Calculated properties

W2MoAl7Co (Cm) | GGA-PBEsol | density of states within about 0.4 eV of the Fermi level: 0.565 states/eV per atom | shear modulus (Hill average): 80.41 GPa | Young's modulus (Hill average): 207.3 GPa | Poisson's ratio (Hill average): 0.289 | longitudinal speed of sound in a polycrystal: 6.024 km/s | transverse speed of sound in a polycrystal: 3.281 km/s
Ga6GePd8Sn (#146), (0001) in-plane biaxial strain of +0.5% | BEEF-vdW | density of states within about 0.4 eV of the Fermi level: 0.240 states/eV per atom | energy relative to the unstrained cell: 0.429 meV/atom | mean in-plane stress, positive in tension: 0.848 GPa
GeSe3Sn2Te (#1), P1 ordering, 46% unlike pairs | GGA-PBEsol | density of states within about 0.4 eV of the Fermi level: 0.348 states/eV per atom | energy relative to the Cm order: -4.207 meV/atom
WSi2 (Pnma), +1.6% biaxial strain in the (001) plane | GGA-PBEsol | density of states within about 0.4 eV of the Fermi level: 0.104 states/eV per atom | energy relative to the unstrained cell: 9.690 meV/atom | mean in-plane stress, positive in tension: 6.715 GPa
Co2La2NiPt (#51), Pmma ordering, 100% unlike pairs | GAM | density of states within about 0.4 eV of the Fermi level: 0.999 states/eV per atom | spin polarisation near the Fermi level: -46.81 % | largest spin moment on one atom: 1.566 μB
HfTi2PdNi3P4 (Pm), +1% biaxial strain in the (001) plane | GGA-PBEsol | density of states within about 0.4 eV of the Fermi level: 0.388 states/eV per atom | energy relative to the unstrained cell: 2.602 meV/atom | mean in-plane stress, positive in tension: 2.915 GPa
CuNi6Ti5 (#71) | BEEF-vdW | density of states within about 0.4 eV of the Fermi level: 1.064 states/eV per atom
AlAu2Pd3 (#65), (001) in-plane biaxial strain of -2% | r²SCAN | density of states within about 0.4 eV of the Fermi level: 0.288 states/eV per atom | energy relative to the unstrained cell: 3.818 meV/atom | mean in-plane stress, positive in tension: -1.974 GPa
MgS2Sn (#47) | GGA-PBEsol | density of states within about 0.4 eV of the Fermi level: 0.070 states/eV per atom
Cu2TaV3 (#6) | GGA-PBEsol | density of states within about 0.4 eV of the Fermi level: 0.880 states/eV per atom
Ti3Mo3CN5 (P3m1) | GGA-PBEsol | density of states within about 0.4 eV of the Fermi level: 0.486 states/eV per atom
V2Ni3Zn (P4/mmm) | GGA-PBEsol | density of states within about 0.4 eV of the Fermi level: 0.790 states/eV per atom